Computed values

With DFT (LDA), we obtain for La2Pd2In in P4/mbm, No. 127 a density of states N(E) averaged over approximately E_F ± 0.2 eV of 0.578 states/eV per atom.

Calculations on MnTe3 in P21/m, No. 11 with MS1 yield a density of states N(E) averaged over approximately E_F ± 0.2 eV of 0.480 states/eV per atom, a degree of spin polarisation around E_F of 39.03 % and a maximum atom-resolved spin moment of 3.178 Bohr magnetons.